At the PBEsol level, LaTi$_3$ intermetallic [P$\bar{6}$m2] shows a ρλ along the c-axis of 22.21 10⁻¹⁶ Ω m².
At the SevenNet-l3i5 (machine-learned potential) level, MgIn$_2$GeN$_4$ [I$\bar{4}$2m] shows a modulus of rigidity (Hill average) of 62.50 GPa, a VRH Young's modulus of 162.5 GPa, a c$_{11}$ of 186.3 GPa, a c$_{12}$ of 105.2 GPa, a c$_{13}$ of 114.9 GPa and a c$_{33}$ of 176.3 GPa.